* W₄As₄I₃Br (space group Pm): LDA (remark: doubtful: it includes the strain energy of another functional's geometry) mixing energy relative to WAsI and WAsBr in the Pm structure -5.150 meV/atom